We ran r2SCAN molecular dynamics on the recoil ejection of H2O from the surface of SiO<sub>2</sub> α-quartz (0001) with 9.7 Q2 silanols per nm², subsequently modified by adding 0.7 HF per nm² (non-covalently held H<sub>2</sub>O, kicked as one body along the outward normal with 0.7894 eV, O depth 0.68 Å from the topmost atom, 1.44 nm² cell, 0 K, one trajectory) (remark: may be off, as the trajectory didn't conserve energy well) and found that its m(H<sub>2</sub>O) within the atomic spheres at t = 17.8 fs is 0.00 μB, its m(H<sub>2</sub>O) within the atomic spheres at t = 37.3 fs is 0.00 μB, its m(H<sub>2</sub>O) within the atomic spheres at t = 61.3 fs is 0.00 μB and its m(H<sub>2</sub>O) within the atomic spheres at t = 88.3 fs is 0.00 μB.